Calculated properties

PBEsol+SOC run on tetragonal HfVO4 in P-42_1m, at the lattice parameters of HfNbO4 finished: average DOS within approximately ±0.4 eV of the Fermi level = 0.386 states/eV per atom, maximum atom-resolved spin moment = 1.019 μB, maximum absolute site-resolved orbital moment m_orb = 0.028 μB
r2SCAN run on monoclinic La3Cu2Sn4 in C2/m finished: average DOS within approximately ±0.2 eV of the Fermi level = 0.427 states/eV per atom
r2SCAN run on tetragonal Fe2InSi in P4/mmm (remark: doubtful: it relaxed to a cell whose proportions differ from the given one's by over 8%) finished: computed electronic band gap = 0.00 eV
r2SCAN run on rhombohedral Ba2AuN in R3m finished: D_calc = 7.181 g/cm^3, mean nearest-neighbor separation = 2.928 Å, a-axis lattice constant = 4.045 Å, c-axis lattice parameter = 23.77 Å, shortest interatomic distance involving Au = 3.394 Å